DFT results

[PET-OMAD-S+D3(BJ) (machine-learned potential)] Sb2SeTe2 [C2/m], +1% biaxial strain in the (001) plane: energy relative to the unstrained cell = 0.696 meV/atom, mean in-plane stress, positive in tension = 0.389 GPa
[SevenNet-l3i5 (machine-learned potential)] InN4Y3 [R-3m], uniaxial strain ε = -1.6% along [0001]: energy relative to the unstrained cell = 2.783 meV/atom, uniaxial stress, positive in tension = -3.879 GPa
[PET-OMat-S (machine-learned potential)] Co5MnNi4 [P3m1], uniaxial strain ε = +3% along [1-100]: energy relative to the unstrained cell = 7.291 meV/atom, uniaxial stress, positive in tension = 7.174 GPa
[LDA] zinc-blende gallium(III) antimonide [F-43m], under uniaxial strain of +3% in the [111] direction, other dimensions fixed: energy relative to the unstrained cell = 8.011 meV/atom, uniaxial stress, positive in tension = 3.029 GPa
[PET-OMat-S (machine-learned potential)] Ba2TiSnO6 [Fm-3m], -1.2% biaxial strain in the (001) plane: energy relative to the unstrained cell = 3.583 meV/atom, mean in-plane stress, positive in tension = -3.529 GPa
[LDA] GeO2 [I-4m2], +1% biaxial strain in the (100) plane: energy relative to the unstrained cell = 0.466 meV/atom, mean in-plane stress, positive in tension = 0.392 GPa
[SevenNet-l3i5 (machine-learned potential)] Al4CuRu [I422], uniaxial strain ε = +1% along [110]: energy relative to the unstrained cell = 0.456 meV/atom, uniaxial stress, positive in tension = 0.928 GPa
[PET-MAD-S 1.6 (machine-learned potential)] MgSi8Ti11 [P4/m], biaxial ε∥ = +1.6%, (001) plane: energy relative to the unstrained cell = 6.065 meV/atom, mean in-plane stress, positive in tension = 3.884 GPa
[PET-OMAD-S (machine-learned potential)] Co3Ge4Ni [R3], biaxial ε∥ = -0.8%, (0001) plane: energy relative to the unstrained cell = 1.460 meV/atom, mean in-plane stress, positive in tension = -2.459 GPa
[LDA] Ga2GeTe4 [R-3m], +2.4% (0001) biaxial strain, out-of-plane dimension fixed (remark: doubtful): energy relative to the unstrained cell = 10.94 meV/atom
[PBEsol] aluminium trichloride, sheet, under an in-plane biaxial strain of +1%: energy relative to the unstrained cell = 1.268 meV/atom, mean in-plane stress, positive in tension = 0.516 N/m
[PET-OMAD-S (machine-learned potential)] ordered Si2.5Ge1.5C [I-4m2], biaxial ε∥ = +1%, (001) plane: energy relative to the unstrained cell = 1.991 meV/atom, mean in-plane stress, positive in tension = 1.932 GPa
[PBE] Co3NiSi8 [Pmmm], uniaxial strain ε = +4.5% along [100] (remark: doubtful): energy relative to the unstrained cell = 16.09 meV/atom
[PET-OMat-S+D3(BJ) (machine-learned potential)] BeGa2O4 [P21/m], +1.2% biaxial strain in the (001) plane: energy relative to the unstrained cell = 2.068 meV/atom, mean in-plane stress, positive in tension = 2.377 GPa
[r2SCAN] La3O6Y [Pm], biaxial ε∥ = -1%, (001) plane: energy relative to the unstrained cell = 1.234 meV/atom, mean in-plane stress, positive in tension = -1.131 GPa
[SCC-DFTB (tight binding)] elemental silicon-XII, biaxial ε∥ = -2%, (0001) plane: energy relative to the unstrained cell = 9.656 meV/atom, mean in-plane stress, positive in tension = -4.327 GPa
[PET-OMat-S (machine-learned potential)] sigma-Ni2P2O7 [P21/c], +2% biaxial strain in the (001) plane (remark: not the ground state): energy relative to the unstrained cell = 4.712 meV/atom, mean in-plane stress, positive in tension = 3.308 GPa
[PET-OMat-S+D3(BJ) (machine-learned potential)] Ba4O15PbSn5 [P4/mmm], under +4.5% shear between [100] and [001]: energy relative to the unstrained cell = 7.924 meV/atom, shear stress = 3.964 GPa
[PET-OMAD-S+D3(BJ) (machine-learned potential)] Hf2S6Zr [C2/m], +1% (001) biaxial strain, out-of-plane dimension fixed: energy relative to the unstrained cell = 2.015 meV/atom, mean in-plane stress, positive in tension = 1.596 GPa
[rigid-ion Morse (force field)] Ba2O6SnZr [P4/mmm], biaxial ε∥ = +2.4%, (001) plane: energy relative to the unstrained cell = 17.08 meV/atom, mean in-plane stress, positive in tension = 7.476 GPa
[SevenNet-l3i5 (machine-learned potential)] NaMgNdHg [F-43m], +2% uniaxial strain along [001] (remark: not the ground state): energy relative to the unstrained cell = -0.004 meV/atom, uniaxial stress, positive in tension = -0.008 GPa
[PBE] AlCuO6Ti2 [R3], uniaxial strain ε = -1% along [1-100]: energy relative to the unstrained cell = 0.713 meV/atom, uniaxial stress, positive in tension = -2.238 GPa
[PBEsol] 3C-carborundum, uniaxial strain ε = +1% along [001]: energy relative to the unstrained cell = 1.048 meV/atom, uniaxial stress, positive in tension = 3.209 GPa
[MACE-MPA-0+D3(BJ) (machine-learned potential)] gallium monophosphide [R-3m], biaxial ε∥ = +1%, (11-20) plane: energy relative to the unstrained cell = 2.243 meV/atom, mean in-plane stress, positive in tension = 1.789 GPa
[SCAN] KBiHf2O6 [Pmm2], +3% uniaxial strain along [010]: energy relative to the unstrained cell = 7.664 meV/atom, uniaxial stress, positive in tension = 5.805 GPa
[MACE-MPA-0 (machine-learned potential)] GeHf4O16Si2Sn [P-4m2], uniaxial strain ε = -0.8% along [001]: energy relative to the unstrained cell = 0.783 meV/atom, uniaxial stress, positive in tension = -2.670 GPa
[GFN1-xTB (tight binding)] Ga4PAs2Sb [Pm], -1% biaxial strain in the (100) plane: energy relative to the unstrained cell = 1.910 meV/atom, mean in-plane stress, positive in tension = -1.259 GPa
[LDA] cadmium metastannate [C2/m], biaxial ε∥ = +1%, (010) plane: energy relative to the unstrained cell = 1.758 meV/atom, mean in-plane stress, positive in tension = 2.089 GPa
[PET-OMat-S (machine-learned potential)] As2Ga2InP [P3m1], uniaxial strain ε = +3% along [11-20]: energy relative to the unstrained cell = 5.459 meV/atom, uniaxial stress, positive in tension = 2.373 GPa
[r2SCAN] beta-NaS [P63/mmc], +3% biaxial strain in the (0001) plane, other dimensions held: energy relative to the unstrained cell = 9.138 meV/atom, mean in-plane stress, positive in tension = 2.208 GPa
[BLYP] wurtzite AlP [P63mc], +2% uniaxial strain along [1-100]: energy relative to the unstrained cell = 3.347 meV/atom, uniaxial stress, positive in tension = 2.422 GPa
[PET-OMAD-S (machine-learned potential)] HfO6Sr2Ti [P4/mmm], biaxial ε∥ = +4.5%, (110) plane: energy relative to the unstrained cell = 53.26 meV/atom, mean in-plane stress, positive in tension = 13.53 GPa